First-principles data

According to r2SCAN+rVV10, Sb(0001) on NbC(001) (rock salt structure) has a work of separation of 0.71 J/m², a work of adhesion (at most twice the metal's surface energy) of 0.60 J/m², a contact angle of 0 degrees and a spacing of 2.82 Å. At the r2SCAN level, SiO<sub>2</sub>(amorphous)/HfO<sub>2</sub>(largely crystalline) with a layer of 50% Dy–50% V mixed oxide (remark: a learned potential made the glass) shows a threshold shift of -0.297 V, an added thickness of 3.081 Å and an energy per cation from its crystalline oxide of -0.229 eV. According to r2SCAN, P substituting for Si at the Si(001)/SiO<sub>2</sub> interface (rough model) (1.69×10¹⁴ atoms/cm²) (remark: another sort of site lies lower; a nearly equal site gives another shift; an idealized interface; this method failed its lab check) has a segregation energy (from the interior of Si) of -0.09 eV. According to r2SCAN+rVV10, the Cu(111)/C(001) (diamond structure) interface (remark: this method failed its lab check) has a work of separation of 2.74 J/m², a work of adhesion (at most twice the metal's surface energy) of 2.74 J/m² and a contact angle of 61 degrees. When Cu on C (graphite) is measured, the work of adhesion is 0.315 J/m² (liquid metal, contact angle). At the r2SCAN level, the crystalline Ti<sub>3</sub>HfC<sub>4</sub>/a-HfO<sub>2</sub> interface, interfacial oxygen 2 nm⁻² (remark: a learned potential made the glass; this method failed its lab check) shows an effective work function of 3.440 eV. At the r2SCAN+rVV10 level, the SiO<sub>2</sub>(001) (I-42d)/Nb(100) (Im-3m) interface (remark: this method missed its lab check) shows a static permittivity of the film's bulk crystal along the normal of 4.02 and an electronic permittivity of the film's bulk crystal along the normal of 2.21. At the r2SCAN+rVV10 with HSE06 band edges level, P21/c SrNb2O6(101) on Pnma GeS(100) shows a valence offset (film less substrate) of -3.00 eV and a conduction offset (film less substrate) of -0.18 eV. According to r2SCAN+rVV10, the GeO<sub>2</sub>(10-10) (P3<sub>1</sub>21)/WN(0001) (P-6m2) interface (remark: this method missed its lab check) has an electronic permittivity of the film along the normal of 2.99. According to r2SCAN+rVV10, the Ga<sub>2</sub>O<sub>3</sub>(100) (C2/m)/CaGa<sub>4</sub>O<sub>7</sub>(100) (C2/c) interface has a work of separation of 1.42 J/m², a shortest distance across of 1.92 Å and an interface dipole of -0.85 eV. At the r2SCAN with HSE06 band edges level, the crystalline Mo<sub>3</sub>TaN<sub>4</sub>/a-ZrO<sub>2</sub> interface, interfacial oxygen 7 nm⁻² (remark: a learned potential made the glass; doubtful) shows a hole barrier of 2.905 eV. According to r2SCAN+rVV10 with HSE06 band edges, a Sb<sub>2</sub>AsS<sub>2</sub>(20-1) (C2/m)/GeSe(100) (Pnma) junction has a valence offset (film less substrate) of 0.48 eV and a conduction offset (film less substrate) of -0.25 eV. At the HSE06 with spin–orbit coupling level, a GaAs<sub>1−x</sub>P<sub>x</sub> (x = 0.375)/ZnS<sub>1−x</sub>Se<sub>x</sub> (x = 0.9375) heterostructure grown on Ge(110) shows a hole barrier from the first layer into the second of 0.856 eV, a calculated first layer's gap of 1.552 eV and a calculated second layer's gap of 2.328 eV.